First-principles data

- α-cristobalite SiO2(101) with 4.9 single silanols per nm², reaction O-H* + TiCp(NMe2)3 → O-Ti(C5H5)(NMe2)2* + HNMe2 (first ligand exchange), 1.63 nm² cell: HSE06-D3(BJ)//r2SCAN+rVV10 with a ωB97M-V cluster correction (remark: r2SCAN+rVV10 missed its lab check on barriers; a barrierless path may exist; a higher saddle may lie on the way; the saddle covers only a later part of the step) activation barrier (from the start of the path) 0.25 eV, transition-state energy (relative to the separated reactants) -1.10 eV
- 2×1-reconstructed Ge(001), otherwise H-terminated, reaction C2H5* → H* + C2H4(g) (β-hydride elimination; the group's β H atom goes to the Ge atom that bore the alkyl) at the two atoms of one dimer (Ge-C2H5 and Ge-H), 2.56 nm² surface cell: RPBE//r2SCAN+rVV10 (remark: not checked against measurements; a lower path may exist; other bonds change too) activation barrier 3.16 eV, reverse barrier (from the adsorbed products) 1.05 eV